Computed values

At the rMS-RPBEl level, a neutral Mg vacancy (site 2 of 2) in Mg7TiH16 [Fm-3m] (24-atom cell, from the pure elements) shows a defect formation enthalpy ΔHf of 2.00 eV.